Computed values

| Crystal | Space group | Theory | Remark | Result |
|---|---|---|---|---|
| Y$_4$Se$_3$S | #221 | DFT-r2SCAN | - | 400–700 nm absorption cross section per volume of a sphere in water in the small-particle limit 59 μm²/μm³; 700–1350 nm absorption cross section per volume of a sphere in water in the small-particle limit 3.4 μm²/μm³ |
| CsSnPS$_4$ | #62 | r2SCAN+rVV10 shifted to the HSE06 gap | - | n(0) 2.40; high-frequency dielectric constant ε$_∞$ 5.78; optical constant n at 589 nm 2.59; birefringence Δn at long wavelengths 0.092; birefringence at 589 nm 0.209; direct absorption onset at α = 1 μm⁻¹ 2.61 eV |
| Ti$_4$GaSiN$_2$ | #187 | DFT-r2SCAN | - | computed bandgap 0.00 eV |
| Na$_2$ZnSbH | #11 | r2SCAN shifted to the HSE06 gap | - | computed onset–gap separation (E$_{onset}$ − E$_{gap}$) 0.29 eV; direct absorption onset at α = 10 μm⁻¹ 2.33 eV; direct absorption coefficient at 589 nm 0.00 per μm; ideal PCE at 0.5 μm absorber thickness (direct transitions only) 14.1 % |
| TlDyS$_2$ | #166 | GW (G₀W₀@r2SCAN) | 4f levels left out | computed bandgap 2.56 eV |
| Sr$_3$Cr$_2$O$_6$ | #139 | r2SCAN+U | - | closest Cr–O contact distance 1.87 Å; closest Sr–O contact distance 2.46 Å |
| SrMg2In4 | I4/mmm | DFT-r2SCAN | - | Sr-4d N(E$_F$) per eV per Sr atom 0.42; In-5s N(E$_F$) per eV per In atom 0.092; In-5p N(E$_F$) per eV per In atom 0.40 |
| Rh3Sn | I4/mmm | DFT-r2SCAN | - | nearest-neighbour spacing d(Rh–Rh) 2.75 Å; closest Rh–Sn contact distance 2.75 Å |
| Sc$_2$Co$_3$Rh | #194 | DFT-r2SCAN | - | density of electronic states at ε$_F$ 0.49 per eV per atom |
| Cs$_2$Hg$_3$Br$_8$ | #12 | r2SCAN+rVV10 | - | closest Hg–Br contact distance 2.47 Å; closest Cs–Br contact distance 3.57 Å |
| Ca$_3$Co$_2$Ga$_7$ | #65 | DFT-r2SCAN | - | main component V$_{zz}$ of the EFG tensor at Co 1.93 ×10²¹ V/m²; quadrupole asymmetry parameter for cobalt 0.41; magnitude of the Co quadrupole coupling constant 19.6 MHz; highest nuclear quadrupole resonance frequency of cobalt 4.14 MHz |
| C$_{17}$H$_{17}$NO$_3$ | #11 | r2SCAN+rVV10 shifted to the HSE06 gap | - | n(0) 1.84; high-frequency dielectric constant ε$_∞$ 3.37; optical constant n at 589 nm 1.92; birefringence Δn at long wavelengths 0.502; birefringence at 589 nm 0.612; Abbe number V$_d$ 11 |